compound & symmetry & system & functional & remark & E − E_rutile [meV/atom] \\
\hline
fluorite-type germanium oxide & - & - & MACE-MPA-0 (machine-learned potential) & - & 560.9 \\
α-PbO2-type stannic oxide & - & - & rigid-ion Morse (force field) & - & 21.98 \\
fluorite IrO2 & Fm-3m & - & DFT-LDA & doubtful: it includes the strain energy of another functional's geometry & 440.0 \\
fluorite TiO2 & Fm-3m & - & DFT-LDA & doubtful: it includes the strain energy of another functional's geometry & 210.8 \\
β-magnesium dihydride & Pa-3 & - & DFT (PBEsol) & - & 17.72 \\
rutile MgF2 & P42/mnm & started as Pnnm & DFT (PBE) & - & 0.000 \\